Computed values

At the rev-vdW-DF2 level, O2 on the (0001) surface of ruthenium precovered with 5.9 chlorine atoms per nm² (surface cell area 1.02 nm²) shows a smallest bond length between O of the adsorbate and Ru of the surface of 1.97 Å and an oxygen–oxygen bond length in the adsorbate of 1.46 Å.